Calculated properties

## monoclinic HfO₂, complex formed by yttrium substituting for hafnium and tungsten substituting for hafnium, charge 0, spin 1/2, about C1 symmetry, nucleus: O with 1 W at 1.93 Å and 2 Hf at 2.16 to 2.17 Å, 1.93 Å from the atom with the most spin
PBEsol on HSE06 geometries results
isotropic ¹⁷O hyperfine constant A_iso: 3.42 MHz
¹⁷O anisotropic HFCC A_aniso (A∥ = A_iso + 2A_aniso): -5.14 MHz
spin density integrated over the atom's Voronoi cell: 0.034 electrons